Simulation summary

Sn₂Zn₂C₃ [R3m] was studied in SevenNet-l3i5 (machine-learned potential), where its atomic volume equals 14.6 Å^3/atom. ScMgSe₂I [P2/m] was studied in GGA-PBEsol (remark: doubtful), where its mean electronic dielectric constant ε∞ equals 8.178 and its zero-frequency electronic refractive index (directional average) equals 2.860. Within GGA-PBEsol, Bi2InGaO6 [P-6m2] is found to have a mh* (harmonic average over directions) of 1.320 m0. SnSeClI [Cm] was studied in r2SCAN meta-GGA (remark: doubtful: it includes the strain energy of another functional's geometry), where its ΔEf equals -0.35 eV/atom.